Relaxed structures from a DFT study of As on Al's site at the As core of the 30° Shockley partial in AlAs (F-43m)

They can include metastable forms and reference structures, such as a clean host or a free molecule. Learned potentials proposed many of the starting structures, and made any amorphous part.

The defect in the dipole's cell (Al287As289, charge +1, net moment 1 μB), relaxed in r2SCAN:
576
Lattice="21.4726 -19.6914 0.9582 20.3661 19.6914 -0.876 0 0 16.0645" pbc="T T T"
As 12.511 9.434 -0.382
Al 14.851 10.239 -0.258
Al 28.771 10.235 -0.313
As 24.183 6.131 -0.178
As 17.209 6.153 -0.212
Al 26.497 6.945 -0.233
Al 19.544 6.957 -0.177
As 19.514 9.412 -0.189
As 26.466 9.404 -0.235
Al 21.837 10.225 -0.183
As 14.879 12.699 -0.23
Al 17.214 13.514 -0.155
Al 24.153 13.499 -0.177
Al 24.255 3.674 -0.121
As 21.839 12.683 -0.147
As 17.28 15.972 -0.064
As 24.181 15.959 -0.1
Al 22.069 0.399 0.03
Al 19.613 16.806 -0.042
As 13.011 -0.439 0.116
As 15.29 0.461 0.071
As 17.599 -3.714 0.217
Al 19.909 -2.886 0.173
Al 26.91 -2.861 0.223
Al 13.055 -2.957 0.291
As 29.341 -6.947 0.381
As 31.693 -3.593 0.369
Al 10.752 -6.309 0.468
Al 31.67 -6.075 0.471
As 10.799 -3.886 0.473
As 8.408 -7.009 0.594
Al 6.112 -2.901 0.711
Al 34.049 -2.817 0.826
As 6.183 -0.427 0.844
Al 3.933 0.445 0.955
As 41.286 -0.423 1.064
Al 38.983 0.409 1.129
As 34.213 -0.375 1.226
As 4.241 2.889 1.206
Al 6.594 3.695 1.27
As 6.653 6.154 1.37
Al 34.544 3.744 1.476
As 34.583 6.194 1.513
Al 8.994 6.949 1.55
As 32.236 3.018 1.634
Al 11.343 10.278 1.605
As 11.428 2.836 1.657
As 13.705 6.158 1.698
Al 29.952 7.001 1.657
As 29.934 9.448 1.677
As 9.637 -0.611 1.761
Al 13.733 3.706 1.796
Al 27.721 3.679 1.826
As 20.7 6.128 1.839
As 27.658 6.14 1.769
Al 23.022 6.945 1.83
Al 16.04 6.966 1.789
As 16.023 9.422 1.763
As 22.992 9.403 1.821
Al 18.353 10.234 1.818
Al 25.308 10.216 1.781
As 25.303 12.675 1.814
As 30.077 -0.428 1.918
As 18.435 2.85 1.883
As 25.415 2.857 1.891
Al 20.768 3.672 1.897
As 18.368 12.692 1.855
Al 20.692 13.511 1.872
Al 23.065 16.804 1.935
As 23.25 -0.424 2.039
Al 25.56 0.401 2.003
As 20.747 15.97 1.958
Al 11.804 0.443 2.091
Al 18.627 0.403 2.064
As 18.762 -16.819 2.209
Al 21.076 -15.989 2.17
As 21.144 -13.529 2.249
As 21.082 -3.698 2.188
Al 23.401 -2.878 2.186
As 16.354 -0.528 2.244
Al 16.526 -12.699 2.309
Al 23.465 -12.708 2.255
As 16.531 -10.242 2.336
As 23.491 -10.247 2.285
Al 18.846 -9.435 2.29
Al 25.817 -9.429 2.325
As 18.826 -6.976 2.278
As 25.811 -6.969 2.298
Al 21.142 -6.158 2.256
As 14.139 -3.734 2.329
As 28.097 -3.687 2.271
Al 16.454 -2.979 2.253
Al 30.422 -2.828 2.306
Al 32.212 0.666 2.302
Al 14.177 -6.198 2.359
Al 28.139 -6.144 2.365
Al 9.577 -3.018 2.403
As 30.494 -10.268 2.464
Al 11.89 -9.465 2.467
As 11.875 -7.014 2.501
As 32.84 -6.938 2.51
Al 7.244 -6.206 2.614
Al 35.185 -6.153 2.726
As 7.266 -3.752 2.669
Al 7.515 0.423 2.739
As 35.243 -3.695 2.814
Al 37.597 -2.884 2.909
As 2.856 -0.423 2.969
Al 0.56 0.419 3.03
As 37.822 -0.431 3.114
Al 35.519 0.372 3.215
As 7.818 2.832 3.262
As 35.665 2.854 3.445
Al 33.43 6.987 3.542
Al 10.176 3.607 3.607
As 10.179 6.086 3.585
As 12.512 9.427 3.635
Al 31.141 3.819 3.675
As 31.099 6.253 3.662
Al 12.505 6.955 3.69
Al 28.777 10.24 3.7
As 14.94 2.851 3.814
As 28.884 2.858 3.823
As 17.21 6.134 3.808
As 24.187 6.133 3.836
Al 19.539 6.951 3.842
Al 26.5 6.955 3.78
As 19.516 9.409 3.827
As 26.469 9.412 3.779
Al 14.848 10.242 3.76
Al 21.839 10.226 3.833
As 14.871 12.704 3.788
Al 24.167 13.508 3.838
As 21.939 2.855 3.915
Al 17.273 3.68 3.88
Al 24.252 3.676 3.89
As 21.849 12.688 3.868
Al 17.205 13.514 3.865
As 24.224 15.974 3.913
As 26.684 -0.422 4.045
Al 22.097 0.402 4.038
Al 28.99 0.381 3.962
As 17.263 15.972 3.96
Al 19.593 16.804 3.978
As 19.795 -0.428 4.067
Al 15.06 0.411 4.13
As 22.226 -16.812 4.172
Al 17.601 -15.999 4.231
Al 24.553 -15.981 4.179
As 24.574 -3.697 4.217
Al 19.925 -2.886 4.191
Al 26.898 -2.868 4.247
As 12.741 -0.436 4.208
As 17.668 -13.534 4.302
As 24.627 -13.522 4.266
Al 19.982 -12.713 4.265
Al 26.956 -12.702 4.327
As 20.001 -10.251 4.297
As 26.994 -10.238 4.345
Al 22.321 -9.431 4.29
As 22.306 -6.97 4.273
Al 17.671 -6.19 4.299
Al 24.631 -6.155 4.293
As 17.628 -3.735 4.258
Al 12.955 -2.897 4.317
As 13.067 -10.26 4.444
Al 15.373 -9.444 4.358
Al 29.328 -9.416 4.448
As 15.355 -6.988 4.352
As 29.345 -6.941 4.397
As 31.707 -3.584 4.38
Al 10.688 -6.16 4.494
Al 31.675 -6.07 4.485
As 10.646 -3.665 4.508
As 8.393 -6.997 4.61
Al 6.178 -2.898 4.722
Al 34.087 -2.848 4.828
As 6.446 -0.431 4.813
Al 4.099 0.414 4.941
Al 32.282 0.665 4.891
As 41.221 -0.424 5.091
Al 38.922 0.411 5.165
As 4.267 2.871 5.213
As 34.424 -0.442 5.26
Al 6.609 3.684 5.269
As 6.661 6.146 5.373
Al 34.567 3.749 5.477
As 34.592 6.198 5.532
Al 8.998 6.948 5.557
Al 11.344 10.279 5.618
As 11.39 2.792 5.697
As 32.278 2.996 5.654
As 13.693 6.124 5.717
Al 29.947 7.011 5.687
As 29.933 9.456 5.697
Al 13.732 3.661 5.795
Al 27.711 3.684 5.815
As 27.655 6.145 5.781
Al 23.027 6.946 5.845
Al 16.029 6.951 5.801
As 16.019 9.411 5.775
As 22.991 9.402 5.837
Al 18.35 10.227 5.832
Al 25.306 10.211 5.799
As 25.294 12.667 5.836
As 18.46 2.863 5.9
As 25.406 2.858 5.903
Al 20.78 3.679 5.915
As 20.707 6.134 5.855
As 18.369 12.686 5.866
Al 20.693 13.509 5.883
Al 23.068 16.808 5.936
As 30.273 -0.361 5.96
Al 18.627 0.412 6.047
Al 25.528 0.402 6.035
As 20.75 15.969 5.963
As 16.333 -0.429 6.077
As 23.228 -0.426 6.07
As 18.747 -16.818 6.226
Al 21.064 -15.988 6.188
As 21.08 -3.698 6.215
Al 16.439 -2.889 6.229
Al 23.396 -2.879 6.208
As 21.139 -13.527 6.266
Al 16.532 -12.696 6.326
Al 23.459 -12.7 6.272
As 23.491 -10.239 6.301
Al 18.848 -9.436 6.315
Al 25.819 -9.42 6.343
As 18.828 -6.98 6.311
As 25.819 -6.958 6.314
Al 21.141 -6.157 6.278
As 14.143 -3.722 6.296
As 28.122 -3.664 6.284
Al 30.451 -2.79 6.317
Al 11.642 0.397 6.285
As 16.533 -10.24 6.359
As 11.882 -7.015 6.447
Al 14.184 -6.183 6.357
Al 28.15 -6.127 6.38
As 30.495 -10.269 6.477
Al 11.892 -9.465 6.451
As 32.837 -6.937 6.526
Al 7.234 -6.221 6.642
Al 9.534 -3.015 6.639
As 7.231 -3.773 6.724
Al 35.181 -6.152 6.752
As 35.23 -3.692 6.856
Al 37.582 -2.877 6.938
As 2.876 -0.416 6.916
Al 0.575 0.418 7
Al 7.363 0.445 6.958
As 37.773 -0.42 7.174
As 9.533 -0.606 7.258
Al 35.47 0.433 7.304
As 7.776 2.864 7.298
As 35.665 2.891 7.474
Al 10.154 3.623 7.623
As 10.169 6.098 7.6
Al 33.425 6.997 7.556
As 12.512 9.428 7.647
Al 31.12 3.756 7.666
As 31.109 6.208 7.668
Al 12.502 6.956 7.696
Al 28.768 10.231 7.719
As 14.963 2.864 7.827
As 28.85 2.884 7.829
As 17.216 6.147 7.821
Al 26.497 6.944 7.8
As 19.514 9.412 7.843
As 26.464 9.401 7.797
Al 14.85 10.237 7.773
Al 21.836 10.224 7.849
As 14.879 12.698 7.801
Al 29.026 0.435 7.913
As 21.941 2.856 7.936
Al 17.283 3.695 7.886
Al 24.256 3.675 7.911
As 24.184 6.131 7.854
Al 19.543 6.956 7.856
As 21.836 12.682 7.886
Al 17.213 13.513 7.877
Al 24.15 13.497 7.855
As 24.173 15.957 7.933
As 26.722 -0.411 8.034
As 17.28 15.971 7.968
Al 19.613 16.806 7.991
As 19.757 -0.417 8.087
Al 15.232 0.425 8.083
Al 22.068 0.401 8.064
As 22.23 -16.813 8.178
Al 24.557 -15.983 8.182
As 24.584 -3.69 8.232
Al 19.902 -2.874 8.206
As 12.992 -0.461 8.159
Al 17.608 -15.992 8.256
As 17.671 -13.529 8.322
As 24.628 -13.524 8.272
Al 19.985 -12.711 8.285
Al 26.96 -12.712 8.335
As 20.007 -10.25 8.317
Al 22.325 -9.428 8.308
As 22.313 -6.968 8.29
Al 17.651 -6.156 8.308
Al 24.636 -6.149 8.309
As 17.591 -3.694 8.25
Al 13.011 -2.927 8.318
Al 26.909 -2.86 8.257
As 26.995 -10.246 8.358
Al 15.363 -9.433 8.373
As 15.338 -6.973 8.368
As 29.341 -6.945 8.412
As 31.692 -3.591 8.4
As 13.048 -10.237 8.46
Al 29.326 -9.419 8.461
Al 10.742 -6.315 8.499
Al 31.67 -6.073 8.501
As 10.778 -3.901 8.505
As 8.401 -7.017 8.626
Al 6.101 -2.901 8.743
Al 34.049 -2.816 8.857
As 6.149 -0.426 8.881
Al 3.91 0.446 8.989
As 41.287 -0.423 9.097
Al 38.984 0.408 9.162
As 4.233 2.889 9.237
As 34.214 -0.374 9.258
Al 6.586 3.696 9.296
As 6.649 6.154 9.4
Al 34.545 3.745 9.509
As 34.584 6.195 9.545
Al 8.991 6.951 9.574
Al 11.342 10.283 9.629
As 11.431 2.829 9.681
As 32.236 3.019 9.666
As 13.702 6.154 9.726
Al 29.953 7.003 9.689
As 29.937 9.45 9.709
As 9.591 -0.615 9.789
Al 13.749 3.699 9.785
As 27.66 6.141 9.801
Al 16.037 6.965 9.813
As 16.023 9.421 9.794
Al 18.353 10.234 9.849
Al 25.308 10.216 9.813
As 25.3 12.673 9.846
As 18.454 2.866 9.917
As 25.415 2.858 9.924
Al 20.776 3.681 9.931
Al 27.722 3.68 9.859
As 20.706 6.136 9.871
Al 23.026 6.949 9.862
As 22.993 9.405 9.853
As 18.368 12.692 9.887
Al 20.692 13.511 9.905
As 30.078 -0.428 9.95
Al 25.558 0.402 10.038
As 20.746 15.97 9.992
Al 23.064 16.804 9.97
As 16.305 -0.413 10.149
As 23.247 -0.422 10.076
Al 11.77 0.416 10.07
Al 18.608 0.417 10.089
As 18.762 -16.82 10.241
Al 21.076 -15.99 10.203
As 21.079 -3.692 10.221
Al 23.398 -2.876 10.22
As 21.145 -13.531 10.282
Al 16.526 -12.697 10.342
Al 23.465 -12.708 10.288
As 23.492 -10.248 10.317
Al 18.844 -9.427 10.325
As 18.822 -6.965 10.311
As 25.812 -6.969 10.33
Al 21.14 -6.152 10.289
As 14.139 -3.711 10.343
As 28.098 -3.686 10.304
Al 16.434 -2.875 10.255
Al 30.422 -2.828 10.338
Al 32.213 0.667 10.333
As 16.531 -10.239 10.368
Al 25.817 -9.429 10.357
Al 14.179 -6.175 10.387
Al 28.14 -6.143 10.397
Al 9.561 -3.018 10.428
As 30.493 -10.266 10.493
Al 11.893 -9.46 10.498
As 11.88 -7.008 10.53
As 32.84 -6.934 10.539
Al 7.24 -6.209 10.645
As 7.255 -3.756 10.701
Al 35.186 -6.152 10.756
As 35.243 -3.694 10.846
Al 7.497 0.419 10.766
Al 37.598 -2.884 10.942
As 2.852 -0.423 11.009
As 37.823 -0.431 11.148
Al 0.557 0.418 11.067
Al 35.52 0.372 11.247
As 7.807 2.831 11.289
As 35.666 2.854 11.477
Al 10.162 3.615 11.605
As 10.174 6.093 11.61
Al 33.431 6.99 11.574
Al 31.142 3.821 11.707
As 31.1 6.255 11.695
Al 12.496 6.973 11.698
As 12.509 9.44 11.66
Al 28.778 10.241 11.731
As 14.932 2.881 11.836
As 17.21 6.142 11.837
Al 26.502 6.956 11.813
As 26.47 9.413 11.811
Al 14.848 10.246 11.789
As 14.871 12.707 11.82
As 21.942 2.858 11.949
As 28.884 2.859 11.856
Al 17.272 3.689 11.899
Al 24.255 3.677 11.924
As 24.189 6.135 11.868
Al 19.541 6.955 11.872
As 19.517 9.412 11.859
Al 21.84 10.229 11.865
As 21.851 12.689 11.901
Al 17.206 13.515 11.897
Al 24.168 13.509 11.871
As 24.227 15.975 11.948
Al 28.991 0.381 11.995
As 17.263 15.973 11.993
Al 19.594 16.804 12.012
As 19.779 -0.421 12.096
As 26.685 -0.421 12.078
Al 15.037 0.442 12.077
Al 22.089 0.405 12.073
As 22.225 -16.813 12.205
Al 24.551 -15.981 12.212
As 24.575 -3.697 12.248
Al 19.919 -2.878 12.222
As 12.732 -0.432 12.207
Al 17.602 -15.999 12.263
As 17.669 -13.533 12.334
As 24.627 -13.522 12.299
Al 19.983 -12.712 12.297
As 20.002 -10.249 12.327
Al 22.322 -9.43 12.322
As 22.307 -6.97 12.303
Al 17.662 -6.159 12.322
Al 24.632 -6.155 12.325
As 17.607 -3.691 12.26
Al 12.952 -2.891 12.327
Al 26.899 -2.868 12.28
Al 26.956 -12.702 12.358
As 26.995 -10.238 12.377
Al 15.375 -9.438 12.387
As 15.354 -6.98 12.378
As 29.345 -6.941 12.429
As 31.708 -3.584 12.412
As 13.068 -10.257 12.476
Al 29.329 -9.416 12.479
Al 10.688 -6.158 12.521
Al 31.675 -6.07 12.516
As 10.646 -3.662 12.531
As 8.394 -6.995 12.64
Al 6.182 -2.897 12.756
Al 34.087 -2.847 12.86
As 6.453 -0.431 12.853
Al 32.283 0.665 12.922
Al 4.104 0.414 12.979
As 41.221 -0.424 13.129
Al 38.923 0.411 13.199
As 4.268 2.872 13.245
As 34.424 -0.441 13.292
Al 6.609 3.685 13.298
As 6.661 6.147 13.406
Al 34.568 3.749 13.509
As 34.592 6.199 13.563
Al 8.997 6.949 13.586
Al 11.343 10.281 13.649
As 11.369 2.82 13.711
As 32.279 2.997 13.686
As 13.682 6.171 13.736
Al 29.947 7.012 13.719
As 29.933 9.457 13.729
Al 13.683 3.721 13.759
Al 27.712 3.684 13.848
As 27.655 6.145 13.814
Al 16.03 6.963 13.824
As 16.02 9.419 13.807
Al 25.309 10.214 13.831
As 18.453 2.866 13.927
As 25.407 2.858 13.937
Al 20.782 3.68 13.947
As 20.706 6.134 13.886
Al 23.027 6.947 13.876
As 22.993 9.404 13.869
Al 18.352 10.231 13.863
As 18.371 12.69 13.899
As 25.3 12.671 13.868
Al 20.695 13.511 13.916
As 16.313 -0.45 14.041
As 30.275 -0.362 13.992
As 20.753 15.971 13.997
Al 23.072 16.809 13.97
As 23.226 -0.427 14.101
Al 18.636 0.424 14.087
Al 25.527 0.401 14.067
Al 21.065 -15.988 14.221
As 21.078 -3.699 14.242
Al 23.396 -2.88 14.239
As 18.747 -16.818 14.259
As 21.14 -13.527 14.297
Al 23.46 -12.7 14.305
As 23.492 -10.24 14.332
Al 18.846 -9.432 14.34
As 18.824 -6.972 14.327
As 25.82 -6.959 14.346
Al 21.141 -6.158 14.307
As 14.134 -3.73 14.313
As 28.123 -3.665 14.316
Al 16.431 -2.93 14.271
Al 30.453 -2.792 14.35
Al 11.672 0.438 14.264
Al 16.532 -12.695 14.357
As 16.533 -10.238 14.389
Al 25.82 -9.421 14.375
Al 14.183 -6.196 14.387
Al 28.151 -6.129 14.413
As 30.496 -10.268 14.509
Al 11.891 -9.466 14.482
As 11.88 -7.015 14.477
As 32.837 -6.935 14.559
Al 7.241 -6.216 14.674
Al 9.553 -3.01 14.665
Al 35.181 -6.151 14.784
As 7.247 -3.765 14.757
As 35.23 -3.692 14.889
Al 37.582 -2.877 14.97
As 2.884 -0.415 14.954
Al 0.581 0.419 15.036
Al 7.399 0.447 14.986
As 37.772 -0.419 15.207
As 9.592 -0.599 15.293
Al 35.469 0.433 15.336
As 7.78 2.868 15.33
As 35.665 2.891 15.506
As 10.169 6.104 15.635
Al 33.424 6.995 15.588
Al 10.15 3.633 15.656
Al 31.12 3.755 15.698
As 31.108 6.207 15.7
Al 12.498 6.965 15.733
As 14.915 3.003 15.813
Al 29.027 0.434 15.945
As 28.85 2.883 15.861
Al 17.299 3.705 15.913
As 21.938 2.853 15.968
As 19.752 -0.427 16.118
As 26.723 -0.412 16.064
As 22.233 -16.812 16.211
Al 24.561 -15.984 16.216
Al 17.608 -15.992 16.288
As 24.63 -13.524 16.305
Al 19.985 -12.71 16.315
As 20.006 -10.249 16.343
Al 22.325 -9.43 16.339
As 22.313 -6.969 16.319
Al 17.655 -6.178 16.336
Al 24.637 -6.151 16.339
As 24.584 -3.692 16.262
As 17.671 -13.529 16.353
Al 26.962 -12.712 16.369
As 26.995 -10.246 16.392
Al 15.363 -9.44 16.405
As 15.338 -6.979 16.399
As 13.047 -10.238 16.492
Al 29.327 -9.421 16.495
